Simulation summary

gallium arsenide (GaAs), point defect Fe_i, charge +1, spin 3/2, about C3v symmetry, nucleus: As with 4 Ga at 2.47 to 2.49 Å and 1 Fe at 2.88 Å, 2.88 Å from the atom with the most spin, mean of 3 alike
functional: r2SCAN on HSE06 geometries
remark: the isotropic part lacks core polarization; in a test radical the isotropic part was over 25% off the all-electron value
⁷⁵As isotropic hfcc: 24.2 MHz
⁷⁵As dipolar hyperfine coupling A_dip (A∥ = A_iso + 2A_dip): -2.01 MHz